Calculated properties

When SrScS2 (space group Imma, no. 74) (C2/m-ordered) is calculated with HISS (remark: doubtful: it includes the strain energy of another functional's geometry), the ΔE vs. R-3m order is 82.75 meV/atom.